Computed values

When the complex formed by a carbon-for-aluminum substitution and the aluminum vacancy in sapphire (alumina) (charge +2, spin 2, about C1 symmetry, nucleus: O with 4 Al at 1.87 to 1.99 Å, 9.97 Å from the atom with the most spin) is calculated with r²SCAN on HSE06 geometries (remark: the ground state is unsure), the quadrupole coupling eQVzz/h of ¹⁷O is 3.12 MHz and the net spin on the atom (in its Voronoi cell) is 0.140 electrons.
We ran HSE06 hybrid DFT on Ca on Hf's site in monoclinic HfO2 (P21/c) (charge -1, spin 1/2, about C1 symmetry, nucleus: O with 3 Hf at 2.04 to 2.19 Å, 2.74 Å from the atom with the most spin) (remark: this charge is never the stable one; the sign means little, as η is near 1) and found that its quadrupole coupling eQVzz/h of ¹⁷O is -1.42 MHz and its field-gradient asymmetry η is 0.98.